Simulation summary

Formula	System	Method	Remark	Al 2p CEBE (zero at E<sub>F</sub>, scale calibrated to one measured line) [eV]
orthorhombic-phase Hf<sub>0.5</sub>Zr<sub>0.5</sub>O<sub>2</sub> with TiN(111) top and bottom electrodes and 5.6 O atoms added per nm²	added Al atom (bonded to 4 O at 1.78 to 1.82 Å; 3.1 Å into the orthorhombic Hf0.5Zr0.5O2 from the electrode's outer plane that the polarization points away from) at Al on Zr's site (3.1 Å into the orthorhombic Hf0.5Zr0.5O2 from the electrode's outer plane that the polarization points away from) in a stack	r2SCAN ΔSCF	atoms' shifts narrowly missed their lab check; one small model of the interface; the oxide has a head-to-head domain wall; the oxide's binding energies are probably too high	75.31